DFT results

HfSeTe, nanosheet, in-plane strain: +1%, biaxial by PBEsol -> avg. NN distance rNN 2.726 angstrom, thickness d from the bottommost to the topmost atom 3.304 angstrom, shortest Te–X distance (X in the first shell) 2.879 angstrom, longest Te–X distance (X = first-shell neighbor) 2.879 angstrom
Ru3Ge2 in P-6m2 by LDA (VWN) -> computed band gap Eg 0.0 eV
PbBi2TiO6 in R3 by LDA -> volume 14 A^3/atom
LiGaSTe in Pm by PBE (remark: doubtful: the cell's symmetry or starting geometry may have kept it from a lower structure) -> volume 26 A^3/atom
V2TaNbO8 in Immm, NM calculation by r²SCAN (remark: doubtful: it includes the strain energy of another functional's geometry) -> energy relative to the ferromagnetically initialized configuration 829.4 meV per V atom
copper(I) bromide, nanosheet, in the unit cell of CuI by PBEsol -> electron affinity 3.7 eV
ordered Si0.125Ge0.875 in P-43m, (111)-plane biaxial strain: -0.8% by PBEsol -> volume 22 A^3/atom
MnPtNiGa in F-43m by MACE-MPA-0 (machine-learned potential) -> elastic modulus C11 159.0 GPa, elastic modulus C12 175.0 GPa, elastic modulus C44 79.39 GPa
GaAl2B2N5 in R3m, -1.2% uniaxial strain along [0001] by optB88-vdW -> computed band gap Eg 3.2 eV
ordered In0.25Ga0.75Se in P3m1, -2.4% uniaxial deformation along [11-20] by revPBE+D3(BJ) -> volume 26 A^3/atom
WNi in P4/mmm, -1.6% biaxial strain in the (001) plane by PBEsol -> volume 13 A^3/atom
GeSi5 in P3m1, (0001)-plane biaxial strain: -1% by Tersoff (force field) -> strain energy 2.701 meV/atom, average in-plane stress (σxx + σyy)/2 (tensile > 0) -2.147 GPa